An O atom (bonded to 3 Hf at 2.09 to 2.19 Å; 3.1 Å from the defect's centre; 4.6 Å into the amorphous HfO2 from the interface) at an O vacancy (charge +2; 6.4 Å into the amorphous HfO2 from the interface) in a stack of amorphous HfO2 on monolayer WSe2 was studied in PBEsol ΔSCF on HSE06+D3(BJ) geometries (remark: atoms' shifts narrowly missed their lab check; one small model of the interface; includes a wider rearrangement of the stack; an unsure alignment; atoms move off their sites; the defect has rebonded away from its first site), where its ΔE_B(O 1s) relative to the same atom in the defect-free system equals 0.66 eV, its initial-state contribution to the O 1s core-level shift relative to the same atom without the defect equals 0.71 eV and its O 1s ΔBE, final-state part (with defect minus without, same atom) equals -0.05 eV.

An O atom (bonded to 2 Al at 1.75 to 1.76 Å and 1 Hf at 2.11 Å; 2.4 Å from the defect's centre; 0.9 Å into the amorphous Al2O3 from the interface) at interstitial H (charge -1; 0.2 Å into the amorphous HfO2 from the interface) in a stack of all-amorphous HfO₂-on-Al₂O₃ stack was studied in HSE06 ΔSCF (remark: atoms' shifts narrowly missed their lab check; one small model of the interface; includes a wider rearrangement of the stack), where its ΔE_B(O 1s) relative to the same atom in the defect-free system equals -0.57 eV.